r2SCAN predicts that tetragonal CuMgO₂ (P4/mmm) has a N(E) within ~0.2 eV of E_F of 0.172 states/eV per atom and an average Fermi velocity of 6.614 10⁵ m/s. SevenNet-0 (machine-learned potential) gives orthorhombic Pd₂PtTi (Cmcm) (remark: without LO-TO splitting) a highest-frequency Γ mode without LO–TO splitting of 197 cm⁻¹. HSE06 gives rhombohedral ZnCd₆S₇ (R3m) a theoretical minimum vertical band gap of 2.174 eV. PBEsol gives K3VO4 (I-42m) (-1% biaxial strain in the (001) plane) a theoretical minimum vertical band gap of 3.821 eV. r2SCAN+D4 predicts that tetragonal AgLaBa₂F₈ (I4/mmm) has an electron effective mass m* of 0.65 m0. GFN1-xTB (tight binding) gives rhombohedral Al₃GaAs₃Sb (R3m) an elastic tensor component C44 of 24.66 GPa, a VRH Poisson's ratio of 0.290, a Vickers hardness H_V from an empirical formula of 3.736 GPa, a longitudinal acoustic velocity (polycrystalline average) of 4.333 km/s, a transverse sound velocity v_t of the polycrystalline aggregate of 2.355 km/s and a θ_D from the mean sound velocity of 274.5 K. M08-HX predicts that trigonal ordered Ga₀.₃₇₅Al₀.₆₂₅N (P3m1) has a theoretical electronic band gap of 7.29 eV. PBEsol predicts that Ca4Bi2O (I4/mmm) has a V/N of 25.7 Å³/atom. HSE06 predicts that orthorhombic AlZnLa (Imm2) has an E_form of -0.50 eV/atom. PET-OMAD-S (machine-learned potential) predicts that tetragonal MoNb₄ (I4/m) has an E_form of -0.06 eV/atom. PET-OMAD-S (machine-learned potential) gives tetragonal ordered AlP₀.₂As₀.₈ (I4̄) a bulk modulus B_0 of 70 GPa. AM05 predicts that Cd2Zn2S3Te (R3m) (-1% biaxial strain in the (0001) plane) has a theoretical electronic band gap of 0.00 eV. SevenNet-0 (machine-learned potential) predicts that orthorhombic SnIn₃Ag₈ (Imm2) has an E_form of -0.04 eV/atom. LDA gives trigonal InLiTe₂ (P3̄m1) (under 4 GPa) a wavenumber of the lowest-lying optical phonon at the Brillouin zone centre (negative if imaginary) of 103.4 cm⁻¹. r2SCAN predicts that tetragonal GaAlTl₂S₄ (I4̄2m) has a wavenumber of the lowest-lying optical phonon at the Brillouin zone centre (negative if imaginary) of -61.68 cm⁻¹. HISS gives MnFeGa2 (P4/mmm) (remark: doubtful: it relaxed to a cell whose proportions differ from the given one's by over 8%) a theoretical electronic band gap of 0.00 eV.